Calculated properties

With RPA@r2SCAN, we obtain for V2HfC2 [Imm2] a ΔE vs. Immm order of 154.9 meV per atom.
Calculations on ordered RuGe0.5Si0.5 [P2_1] (+2.4% biaxial strain in the (010) plane, other dimensions held) with DFT-r2SCAN yield a ⟨d_NN⟩ of 2.428 angstrom, a minimum first-shell coordination distance d_min of Ru of 2.414 angstrom and a maximum first-shell bond length around ruthenium of 3.010 angstrom.
Calculations on PbCdTeO6 [P312] (on the lattice of MnPbTeO6) with DFT-HSE06 yield a calculated electronic band gap of 0.00 eV.
Calculations on Zr3TiN [Pm-3m] with DFT-r2SCAN yield a ΔE_f of -0.80 eV per atom.